{"compound": "Ti3AuIn2", "space_group": "P4/mmm", "system": "-1.5% biaxial strain in the (001) plane", "method": "r2SCAN", "unit-cell edge length a [angstrom]": 2.935, "c lattice constant [angstrom]": 12.54, "mass density [g cm⁻³]": 8.766, "mean distance to the closest neighbouring atom [angstrom]": 2.886, "shortest In–neighbor distance in the first coordination shell [angstrom]": 2.935, "longest In bond length in the first coordination shell [angstrom]": 3.002}